Calculated properties

Crystal  Symmetry  Case  Theory  Remark  Effective mass of electrons [m_e]
orthorhombic Au3AgK4C8  Fmmm  -  rMS-RPBEl  -  0.34
Hf3TiSe8  P1  -  MS0  doubtful  1.39
monoclinic AgNaFr2S2  C2/m  -  r2SCAN meta-GGA  -  0.38
Rb2K2Mg4Bi3Sb  I4mm  -  r2SCAN meta-GGA  -  0.11
monoclinic ordered Cd1.5Hg0.5GeTe4  C2  -  GGA-PBEsol  -  0.12
monoclinic CdAg2GeTe2S2  C2  -  mTASK  -  0.18
monoclinic CrPS3Te  C2/m  2D sheet, 2-layer stack  mTASK  -  1.22
scheelite-type calcium molybdate  -  -  HSE06 hybrid DFT  -  2.36
trigonal TlMgO6I  P312  -  optPBE-vdW  -  0.21
orthorhombic ordered Rb0.5Cs0.5Au2As0.25P0.75  C222  -  GGA-PBEsol  doubtful  0.27
MgGa2Se3Te  C2  -  DFT-LDA  -  0.16
orthorhombic Ag2SiTe3  Cmc21  -  GGA-PBEsol  -  0.07
monoclinic ZnHg2BeSeTe3  Pm  -  r2SCAN meta-GGA  -  0.08
rhombohedral AlPSe3  R3  2D sheet, 1L nanosheet  HSE06+D3(BJ)  doubtful  0.35
monoclinic ordered In0.25Ga0.75Se  P2/m  2D sheet, 2-layer stack  r2SCAN-L  -  0.17
triclinic ordered Sn0.5Si0.5SSe  P1  -  HSE06+D3  -  0.29
CaCoF4  I41/a  -  r2SCAN meta-GGA  doubtful  9.20
CaZnAs  C2/m  -  TM  -  0.39
triclinic AlGaMgSe2TeS  P1  -  HLE17  -  0.31
monoclinic ordered Mg2Al0.5Ga1.5S5  Cm  -  r2SCAN+D3(BJ)  -  0.28
tetragonal EuBa3H4Cl4  I4mm  -  HSE06 hybrid DFT  -  0.54
tetragonal MgRb2Cl2I2  I4/mmm  -  HSE06 hybrid DFT  -  0.39
tetragonal ReCs2FBr5  I4mm  -  r2SCAN meta-GGA  not the ground state  1.55
orthorhombic zinc metavanadate (ZnV2O6)  Amm2  -  OFR2  -  1.62
tetragonal MoGaO4F  P4/nmm  -  r2SCAN meta-GGA  doubtful  1.50
tetragonal ordered Cs0.5Rb0.5MgP  P4mm  -  TPSS  -  0.28
orthorhombic ordered InSe0.5S0.5  Imm2  2D sheet, 1L nanosheet  HISS  -  0.22
BaPb3Se3S  I4/mmm  -  r2SCAN meta-GGA  -  0.20
BaCa3Sb2O  I4mm  -  DFT-LDA  -  0.14
monoclinic ordered Hf0.25Zr0.25Ti0.5S2  C2/m  2D sheet, 2-layer stack  rVV10  doubtful  0.49
trigonal SnAlBaH  P3m1  -  r2SCAN meta-GGA  -  0.35
monoclinic Sc2YH3I6  Cm  -  rVV10  doubtful  1.27